DFT results

Crystal; Symmetry; Functional; Shear modulus [GPa]; Young's modulus [GPa]
VTe4; P4/mcc; r2SCAN+rVV10; 21; 54